Within DFT-r2SCAN, the Sc-Sn compound Sc3Sn2 (P4/mbm, tetragonal) is found to have a resistivity times mean free path along worst axis of 35.0 ×10⁻¹⁶ Ω m². Within DFT-r2SCAN, the Nb-Rh-Pd compound Nb5Rh4Pd (P4/mmm, tetragonal) is found to have an absorption of a small sphere in water (400 to 700 nm) of 11 μm²/μm³ and an absorption of a small sphere in water (700 to 1350 nm) of 4.4 μm²/μm³. C8H18Cl6N10P6 (P-1, triclinic) was studied in r²SCAN+rVV10, where its nearest neighbours (C–H) equals 1.09 Å, its nearest neighbours (C–N) equals 1.46 Å, its nearest neighbours (P–N) equals 1.57 Å and its nearest neighbours (P–Cl) equals 2.02 Å. Ni4GeSb (Cmcm, orthorhombic) was studied in DFT-r2SCAN, where its volume equals 13.1 Å³/atom. the Sc-Mg-Ni-Cu compound ScMgNiCu (F-43m, cubic) was studied in DFT-r2SCAN, where its interband ε2 (3 eV) equals 8.6 and its interband ε2 (5 eV) equals 4.7. Na6O(SeO4)2 (Fm-3m) was studied in DFT-r2SCAN, where its volume equals 14.2 Å³/atom. Within r²SCAN+U, the zirconium vanadium oxide ZrVO4 (C2/m, monoclinic) is found to have an elastic constant (C44) of 39.6 GPa, an elastic constant (C55) of 38.2 GPa, an elastic constant (C66) of 28.1 GPa, an elastic constant (C15) of -5.9 GPa, an elastic constant (C25) of -20.0 GPa and an elastic constant (C35) of -29.9 GPa. Within DFT-r2SCAN, the Li-Pd-Ga compound LiPdGa (P-3m1, trigonal) is found to have a reflectance (450 nm) of 50 %, a reflectance (550 nm) of 60 %, a reflectance (633 nm) of 75 % and a reflectance (650 nm) of 75 %.